Computed values

Formula & Space group & Case & Functional & Remark & Result \\
\hline
bond-breaking step that turns adsorbed AlBrI3 into adsorbed AlBrI2 plus iodine adatom on Al/Sc-terminated Al3Sc(111) & - & - & r2SCAN+rVV10//rev-vdW-DF2 & this method puts whole depositions too far uphill & reaction energy at infinite separation of the adsorbed species -0.91 eV \\
gas-phase dissociative electron attachment e⁻ + MoMeF4 → MoF4 + CH3⁻ & - & - & CCSD(T)//ωB97X-D3(BJ) & not checked against measurements & reaction threshold energy from thermochemistry at 0 K 1.84 eV \\
the reaction CH2NC* → CH2* + CN* on Si-terminated IrSi(011) (axes b < a < c) & - & - & harmonic transition-state theory on r2SCAN+rVV10//rev-vdW-DF2 & the same calculation in rev-vdW-DF2 missed its lab check on barriers & log₁₀ of the forward rate constant kf (s⁻¹) at 200 °C -0.2; log₁₀ of the forward rate constant kf (s⁻¹) at 300 °C 2.5; log₁₀ of the forward rate constant kf (s⁻¹) at 400 °C 4.3; log10 of the reverse rate constant in s⁻¹ at 300 °C, per site at unit coverages 2.3 \\
one Cr adatom on free-standing monolayer 1H-MoS2 with a pore made by emptying the three S columns around one ring & - & - & r2SCAN+rVV10 & not checked against measurements; assumes that the spin changes freely; leaving the opening costs more & through-sheet diffusion barrier from where the atom lands 1.40 eV \\
cubic NiAl & Pm-3m, cubic & Ge impurity, chemical potentials bounded by the elemental phases or spontaneous vacancy formation, competing compounds not considered & PBEsol on r2SCAN geometries & the same calculation in r2SCAN missed its lab check; this route is in doubt & equilibrium activation energy for diffusion by the Ni vacancy mechanism, relative to its most stable site (Ni-rich limit) 6.36 eV; equilibrium activation energy for diffusion by the Al vacancy mechanism, relative to its most stable site (Ni-rich limit) 2.66 eV; equilibrium activation energy for diffusion by the Ni vacancy mechanism, relative to its most stable site (Al-rich limit) 3.00 eV; equilibrium activation energy for diffusion by the Al vacancy mechanism, relative to its most stable site (Al-rich limit) 3.78 eV \\
SiCl4 adsorbed on Si0.5Ge0.5(100), with OH on each dimer's Si and H on its Ge, on alternate sides of the row & - & coverage 0.82 per nm², intact & r2SCAN+rVV10 & one random arrangement of the alloy & net QTAIM charge of the adsorbate 0.00 e; vacuum energy level shift on adsorption -0.04 eV \\
clean (110) surface of molybdenum & - & surface Mo atom (bonded to 10 Mo, and to O and Mo of the adsorbate; level with the adsorbate-free surface's top heavy atom; one of 2 alike) beside reacted MoO2Cl2 (split into ClMo (on Mo), 2 × O (on Mo) and Cl (on Mo)), θ = 0.89 nm⁻² & r2SCAN on r2SCAN+rVV10 geometries & other products may be lower & net Bader charge of the molybdenum atom in the ground state 0.24 e; Bader charge on core-ionised Mo, counting the hole's positive charge -0.22 e \\
non-crystalline InGaZnO4 formed by cooling at 270 kelvin per picosecond & - & O atom (bonded to 2 In, 1 Ga and 1 Zn; to 2 In and 1 Ga without the defect; 3.28 Å from the defect) at an O vacancy holding two H (charge +2; as one H on metal and a hydroxyl; the missing O was bonded to 3 Zn; nearest metals Zn at 1.8 Å, Zn at 2.2 Å, Zn at 2.5 Å, Zn at 3.2 Å and In at 3.7 Å) & HSE06 on r2SCAN geometries & such values missed their lab check; a learned potential made the glass & NQCC C_Q for ¹⁷O 3.23 MHz \\
a-In-Ga-O (cation ratio In:Ga = 1:2) & - & O atom (bonded to 4 Ga; 3.54 Å from the defect) at interstitial H (charge -1; as a hydroxyl; nearest metals Ga at 2.4 Å, In at 2.5 Å, In at 2.8 Å, Ga at 2.9 Å and Ga at 3.0 Å) & HSE06 on r2SCAN geometries & such values missed their lab check; a learned potential made the glass; it may ionize in a larger cell; metals trap two of the electrons, and in HSE06 such forms are almost never as stable as charge +1 & NQCC C_Q for ¹⁷O 2.02 MHz \\
the gas-phase dissociation InCl(OH)2⁻ → In(OH)2⁻ + Cl & - & - & ωB97M-V//ωB97X-D3(BJ) & not checked against measurements & 0 K dissociation energy 3.10 eV \\
clean Si(001)-2×1 with −3.0% in-plane biaxial strain & - & reaction Si2H6(g) → Si2H5* + H* (dissociative adsorption) at the two atoms of one dimer (bare Si and bare Si), A = 2.22 nm² per surface cell & r2SCAN+rVV10 & - & ZPE correction to the activation barrier, relative to the adsorbed state -0.01 eV; zero-point vibrational contribution to the energy of the activated complex, relative to the separated reactants 0.01 eV; zero-point vibrational contribution to ΔE_ads in the pre-reaction state 0.02 eV; change in the product's energy relative to the separated reactants on including ZPE 0.04 eV \\
tetragonal (P42/nmc) ZrO2 with La on 6.25% of the cation sites and Nb on 6.25% of the cation sites & - & stress-free, one quasi-random Zr28La2Nb2O64 cell & DFT-r2SCAN & not checked against measurements & one third of the trace of the optical dielectric tensor 5.09 \\